compound & symmetry & functional & smallest antimony–antimony separation d$_{min}$ [Å] & shortest Sr–Sb distance [Å] \\
\hline
Sr$_{3}$Sb$_{5}$ & P$\bar{1}$ & r2SCAN+rVV10 & 2.90 & 3.32 \\